DFT results

crystal, case, theory, remark, result
Si4O5N2 on a Si(001) substrate, "Si dangling bond (backed by three Si, a centre of the Pb family) near the interface, 0.9 Å into the Si from interface 1, total charge 0, reaction: Si-H + HF → Si-F + H2", RPBE, one path at one site in one model; not checked against measurements, energy of the transition state relative to the neutral passivated site alone and HF in the gas 2.32 eV; energy of the final state relative to the neutral passivated site alone and HF in the gas 0.53 eV; reaction energy from separated reactants to separated products -0.44 eV
a Si dangling bond (backed by two N and one O) near the interface of Si2N2O on Si(001), "3.4 Å into the amorphous Si2N2O from interface 2, total charge 0, reaction: Si-H + HF → Si-F + H2", HISS, one path at one site in one model; not checked against measurements, energy of the transition state relative to the neutral passivated site alone and HF in the gas 1.90 eV; energy of the final state relative to the neutral passivated site alone and HF in the gas -0.54 eV; reaction energy from separated reactants to separated products -0.81 eV
Ga dangling bond with two As and one O back-bond near the Al2O3/Ga-terminated GaAs(001) interface, "0.8 Å into the GaAs from interface 1, the upper cation-terminated (001) face of GaAs against Al2O3, total charge 0, reaction: Ga-H + HF → Ga-F + H2", DFT-HSE06, one path at one site in one model; a doubtful saddle; no saddle lies above both ends; not checked against measurements, energy of the transition state relative to the neutral passivated site alone and HF in the gas 0.94 eV
N3≡Ga• dangling bond near the Si3N4/Al0.25Ga0.75N polar-face interfaces, "0.6 Å into the Al0.25Ga0.75N from interface 1, the metal face, (0001), of Al0.25Ga0.75N against Si3N4, total charge 0, reaction: Ga-H + HF → Ga-F + H2", HISS, one path at one site in one model; the bonds that change differ from those named; a doubtful saddle; no saddle lies above both ends; not checked against measurements, energy of the transition state relative to the neutral passivated site alone and HF in the gas 2.03 eV